Calculated properties

compound; space group; case; method; remark; result
tetragonal Hf2Si; I4/mcm, no. 140; native Si interstitial; r2SCAN + transition-state theory with r2SCAN vibrations; "this method missed its lab check on diffusion in compounds; a lower path may exist"; log10 of the defect's own diffusion coefficient in cm²/s at 300 °C (in the basal plane) -16.3
Mo adatom on Mo/Si-terminated A15 Mo3Si(100); -; lowest-energy termination, no surface reconstruction; PBEsol + transition-state theory with r2SCAN vibrations; the same calculation in r2SCAN missed its lab check on pure metals' adatoms; "log10 of the defect's own diffusion coefficient in cm²/s at 300 °C (along the faster of two perpendicular surface axes) -18.8; log10 of the surface mass-transport diffusivity δD in cm³/s at 100 °C (along the faster of two perpendicular surface axes, stoichiometric crystal) -53.0; log10 of the surface mass-transport diffusivity δD in cm³/s at 300 °C (along the faster of two perpendicular surface axes, stoichiometric crystal) -37.9; log10 of the surface mass-transport diffusivity δD in cm³/s at 400 °C (along the faster of two perpendicular surface axes, stoichiometric crystal) -33.7"
tetragonal Si3W5; I4/mcm, no. 140; W monovacancy; RPBE + transition-state theory with r2SCAN vibrations; the same calculation in r2SCAN missed its lab check on diffusion in compounds; log10 of the defect's own diffusion coefficient in cm²/s at 300 °C (along c) -24.4
orthorhombic AlZr; Cmcm, no. 63; Zr-Al divacancy; RPBE + transition-state theory with r2SCAN vibrations; "the same calculation in r2SCAN missed its lab check on diffusion in compounds; a lower path may exist"; log10 of the defect's own diffusion coefficient in cm²/s at 300 °C (along a) -9.5
extra Pd atom adsorbed on the terminating Pd/Si layer of Fe2P-type Pd2Si(10-10); -; lowest-energy termination, no surface reconstruction; r2SCAN + transition-state theory with r2SCAN vibrations; "this method missed its lab check on pure metals' adatoms; the vibrations may not be converged with the k-points; a lower path may exist; the crystal distorts easily, so it may depend on the cell; may be far off, as the crystal is nearly unstable"; "log10 of the defect's own diffusion coefficient in cm²/s at 300 °C (across [001]) -17.6; log10 of the surface mass-transport diffusivity δD in cm³/s at 100 °C (across [001], stoichiometric crystal) -37.5; log10 of the surface mass-transport diffusivity δD in cm³/s at 300 °C (across [001], stoichiometric crystal) -27.9; log10 of the surface mass-transport diffusivity δD in cm³/s at 400 °C (across [001], stoichiometric crystal) -25.2"
tetragonal Al3Ru2; I4/mmm, no. 139; Ru monovacancy; PBEsol + transition-state theory with r2SCAN vibrations; "the same calculation in r2SCAN missed its lab check on diffusion in compounds; a lower path may exist; uses lower magnetic states in which it wasn't relaxed"; log10 of the defect's own diffusion coefficient in cm²/s at 300 °C (along c) -56.3
the Al vacancy on Al-terminated D022 Al3Hf(101); -; ideal cut, lowest-energy termination; r2SCAN + transition-state theory with r2SCAN vibrations; this method missed its lab check on pure metals' adatoms; "log10 of the defect's own diffusion coefficient in cm²/s at 300 °C (along [010]) -6.6; log10 of the surface mass-transport diffusivity δD in cm³/s at 100 °C (along [010], stoichiometric crystal) -19.3; log10 of the surface mass-transport diffusivity δD in cm³/s at 300 °C (along [010], stoichiometric crystal) -15.9; log10 of the surface mass-transport diffusivity δD in cm³/s at 400 °C (along [010], stoichiometric crystal) -14.9"
single silicon adatom on the silicon-terminated (100) face of MnP-structured PdSi; -; bulk-terminated surface; r2SCAN + transition-state theory with r2SCAN vibrations; "this method missed its lab check on pure metals' adatoms; a lower path may exist; another, rearranged cut of this plane is lower; this ideal face wouldn't be stable in equilibrium"; log10 of the defect's own diffusion coefficient in cm²/s at 300 °C (along [010]) -6.2
Al vacancy on Al/Pt-terminated fluorite PtAl2(110); -; bulk-terminated surface; PBEsol + transition-state theory with r2SCAN vibrations; "the same calculation in r2SCAN missed its lab check on pure metals' adatoms; this ideal face wouldn't be stable in equilibrium"; "log10 of the defect's own diffusion coefficient in cm²/s at 300 °C (along [-110]) -9.7; log10 of the surface mass-transport diffusivity δD in cm³/s at 100 °C (along [-110], stoichiometric crystal) -36.7; log10 of the surface mass-transport diffusivity δD in cm³/s at 300 °C (along [-110], stoichiometric crystal) -27.3; log10 of the surface mass-transport diffusivity δD in cm³/s at 400 °C (along [-110], stoichiometric crystal) -24.7"
orthorhombic Ru2Si; Pnma, no. 62; native Si interstitial; r2SCAN + transition-state theory with r2SCAN vibrations; "this method missed its lab check on diffusion in compounds; a lower path may exist"; log10 of the defect's own diffusion coefficient in cm²/s at 300 °C (along a) -10.7
the Si vacancy on Si-terminated fluorite CoSi2(111); -; ideal cut, lowest-energy termination; PBEsol + transition-state theory with r2SCAN vibrations; "the same calculation in r2SCAN missed its lab check on pure metals' adatoms; the vibrations may not be converged with the k-points; the vibrations' electronic state is unsure; this ideal face wouldn't be stable in equilibrium"; "log10 of the defect's own diffusion coefficient in cm²/s at 300 °C -11.8; log10 of the surface mass-transport diffusivity δD in cm³/s at 100 °C (stoichiometric crystal) -45.0; log10 of the surface mass-transport diffusivity δD in cm³/s at 300 °C (stoichiometric crystal) -32.9; log10 of the surface mass-transport diffusivity δD in cm³/s at 400 °C (stoichiometric crystal) -29.5"
orthorhombic Al2Ti; Cmmm, no. 65; Al monovacancy, in the setting with a < b; PBEsol + transition-state theory with r2SCAN vibrations; the same calculation in r2SCAN missed its lab check on diffusion in compounds; log10 of the defect's own diffusion coefficient in cm²/s at 300 °C (along c) -11.0
orthorhombic IrSi; Pnma, no. 62; Ir on Si's site paired with one Si vacancy; PBEsol + transition-state theory with r2SCAN vibrations; "the same calculation in r2SCAN missed its lab check on diffusion in compounds; the perfect crystal would probably distort at 0 K; the crystal distorts easily, so it may depend on the cell"; log10 of the defect's own diffusion coefficient in cm²/s at 300 °C (along b) -10.6
trigonal Al3Cu2; P-3m1, no. 164; native Cu interstitial; r2SCAN + transition-state theory with r2SCAN vibrations; this method missed its lab check on diffusion in compounds; log10 of the defect's own diffusion coefficient in cm²/s at 300 °C (in the basal plane) -12.7
Al adatom on Al-terminated D023 Al3Zr(001); -; lowest-energy termination, no surface reconstruction; RPBE + transition-state theory with r2SCAN vibrations; "the same calculation in r2SCAN missed its lab check on pure metals' adatoms; this ideal face wouldn't be stable in equilibrium"; log10 of the defect's own diffusion coefficient in cm²/s at 300 °C -6.8
Ni adatom on Ni/Si-terminated fluorite NiSi2(331); -; lowest-energy termination, no surface reconstruction; r2SCAN + transition-state theory with r2SCAN vibrations; "this method missed its lab check on pure metals' adatoms; a lower path may exist; this ideal face wouldn't be stable in equilibrium"; log10 of the defect's own diffusion coefficient in cm²/s at 300 °C (along [-110]) -16.5
adatom of silicon on the MnP-type RhSi(101) surface terminated by both Rh and Si atoms; -; outermost atoms shifted to the lowest-energy configuration found without enlarging the as-cut cell; PBEsol + transition-state theory with r2SCAN vibrations; the same calculation in r2SCAN missed its lab check on pure metals' adatoms; "log10 of the defect's own diffusion coefficient in cm²/s at 300 °C (along [010]) -5.1; log10 of the surface mass-transport diffusivity δD in cm³/s at 100 °C (along [010], stoichiometric crystal) -27.9; log10 of the surface mass-transport diffusivity δD in cm³/s at 300 °C (along [010], stoichiometric crystal) -21.6; log10 of the surface mass-transport diffusivity δD in cm³/s at 400 °C (along [010], stoichiometric crystal) -19.8"
Si-site vacancy at the Hf/Si-terminated surface of the FeB-type HfSi(110) slab; -; bulk-terminated surface; r2SCAN + transition-state theory with r2SCAN vibrations; "this method missed its lab check on pure metals' adatoms; a lower path may exist; uses lower magnetic states in which it wasn't relaxed; another, rearranged cut of this plane is lower; this ideal face wouldn't be stable in equilibrium"; "log10 of the defect's own diffusion coefficient in cm²/s at 300 °C (across [001]) -23.9; log10 of the surface mass-transport diffusivity δD in cm³/s at 100 °C (across [001], stoichiometric crystal) -74.5; log10 of the surface mass-transport diffusivity δD in cm³/s at 300 °C (across [001], stoichiometric crystal) -51.1; log10 of the surface mass-transport diffusivity δD in cm³/s at 400 °C (across [001], stoichiometric crystal) -44.7"
Ni monovacancy on the Si termination of MnP-type NiSi(011); -; lowest-energy termination, no surface reconstruction; r2SCAN + transition-state theory with r2SCAN vibrations; "this method missed its lab check on pure metals' adatoms; a lower path may exist"; "log10 of the defect's own diffusion coefficient in cm²/s at 300 °C (along [100]) -11.8; log10 of the surface mass-transport diffusivity δD in cm³/s at 100 °C (along [100], stoichiometric crystal) -34.9; log10 of the surface mass-transport diffusivity δD in cm³/s at 300 °C (along [100], stoichiometric crystal) -25.3; log10 of the surface mass-transport diffusivity δD in cm³/s at 400 °C (along [100], stoichiometric crystal) -22.7"
HfSi2; Cmcm; Hf-Si divacancy; r2SCAN + transition-state theory with r2SCAN vibrations; "this method missed its lab check on diffusion in compounds; a lower path may exist"; log10 of the defect's own diffusion coefficient in cm²/s at 300 °C (along a) -23.0
monoclinic Al8Mo3; C2/m, no. 12; Mo monovacancy, beta = 101°; RPBE + transition-state theory with r2SCAN vibrations; "the same calculation in r2SCAN missed its lab check on diffusion in compounds; a lower path may exist; uses lower magnetic states in which it wasn't relaxed"; log10 of the defect's own diffusion coefficient in cm²/s at 300 °C (along b) -31.0
Si surface vacancy on C49 ZrSi2(130) (Si-terminated); -; lowest-energy termination, no surface reconstruction; r2SCAN + transition-state theory with r2SCAN vibrations; "this method missed its lab check on pure metals' adatoms; a lower path may exist; this ideal face wouldn't be stable in equilibrium"; log10 of the defect's own diffusion coefficient in cm²/s at 300 °C (across [001]) -18.8
Rh monovacancy on the Al termination of CsCl-type RhAl(210); -; lowest-energy termination, no surface reconstruction; RPBE + transition-state theory with r2SCAN vibrations; the same calculation in r2SCAN missed its lab check on pure metals' adatoms; "log10 of the defect's own diffusion coefficient in cm²/s at 300 °C (along [001]) -16.2; log10 of the surface mass-transport diffusivity δD in cm³/s at 100 °C (along [001], stoichiometric crystal) -43.9; log10 of the surface mass-transport diffusivity δD in cm³/s at 300 °C (along [001], stoichiometric crystal) -31.7; log10 of the surface mass-transport diffusivity δD in cm³/s at 400 °C (along [001], stoichiometric crystal) -28.3"
monoclinic AlCu; C2/m, no. 12; native Al interstitial, beta = 125°; r2SCAN + transition-state theory with r2SCAN vibrations; "this method missed its lab check on diffusion in compounds; its lowest form is Al on Cu's site plus Cu interstitial"; log10 of the defect's own diffusion coefficient in cm²/s at 300 °C (along b) -10.3
vacant Al site on the (111) surface of cubic L12 Al3Li with mixed Al/Li termination; -; outermost atoms shifted to the lowest-energy configuration found without enlarging the as-cut cell; r2SCAN + transition-state theory with r2SCAN vibrations; "this method missed its lab check on pure metals' adatoms; its lowest form is Al vacancy plus Li on Al's site plus Al on Li's site; a lower form of the defect may exist; this form of the face wouldn't be stable in equilibrium"; "log10 of the defect's own diffusion coefficient in cm²/s at 300 °C (along [10-1]) -8.1; log10 of the surface mass-transport diffusivity δD in cm³/s at 100 °C (along [10-1], stoichiometric crystal) -22.3; log10 of the surface mass-transport diffusivity δD in cm³/s at 300 °C (along [10-1], stoichiometric crystal) -18.2; log10 of the surface mass-transport diffusivity δD in cm³/s at 400 °C (along [10-1], stoichiometric crystal) -17.1"
Ni2Al3; P-3m1; Ni on Al's site paired with one Al vacancy; PBEsol + transition-state theory with r2SCAN vibrations; "the same calculation in r2SCAN missed its lab check on diffusion in compounds; its lowest form is Ni vacancy plus 2 × Ni on Al's site; a lower path may exist"; log10 of the defect's own diffusion coefficient in cm²/s at 300 °C (along c) -16.2
cubic AlZr3; Pm-3m, no. 221; Al monovacancy; r2SCAN + transition-state theory with r2SCAN vibrations; this method missed its lab check on diffusion in compounds; log10 of the defect's own diffusion coefficient in cm²/s at 300 °C -19.3
tetragonal Al3V; I4/mmm, no. 139; native Al interstitial, Al3Ti-type structure; PBEsol + transition-state theory with r2SCAN vibrations; the same calculation in r2SCAN missed its lab check on diffusion in compounds; log10 of the defect's own diffusion coefficient in cm²/s at 300 °C (in the basal plane) -8.3
orthorhombic Si2Ti; Cmcm, no. 63; native Ti interstitial; r2SCAN + transition-state theory with r2SCAN vibrations; "this method missed its lab check on diffusion in compounds; its lowest form is Ti on Si's site plus Si interstitial; a lower path may exist; uses lower magnetic states in which it wasn't relaxed"; log10 of the defect's own diffusion coefficient in cm²/s at 300 °C (along a) -13.1
the Si adatom on Si-terminated ThSi2-type LaSi2(112); -; ideal cut, lowest-energy termination; RPBE + transition-state theory with r2SCAN vibrations; "the same calculation in r2SCAN missed its lab check on pure metals' adatoms; a lower path may exist; this ideal face wouldn't be stable in equilibrium"; log10 of the defect's own diffusion coefficient in cm²/s at 300 °C (along [-110]) -13.1
Ru adatom on the (10-11) surface of hcp Ru; -; lowest-energy termination, no surface reconstruction; RPBE + transition-state theory with r2SCAN vibrations; the same calculation in r2SCAN missed its lab check; "log10 of the defect's own diffusion coefficient in cm²/s at 300 °C (along [010]) -11.5; log10 of the surface mass-transport diffusivity δD in cm³/s at 100 °C (along [010]) -32.9; log10 of the surface mass-transport diffusivity δD in cm³/s at 300 °C (along [010]) -24.9; log10 of the surface mass-transport diffusivity δD in cm³/s at 400 °C (along [010]) -22.6"
YSi; Cmcm; interstitial Si; RPBE + transition-state theory with r2SCAN vibrations; "the same calculation in r2SCAN missed its lab check on diffusion in compounds; a lower path may exist"; log10 of the defect's own diffusion coefficient in cm²/s at 300 °C (along c) -8.9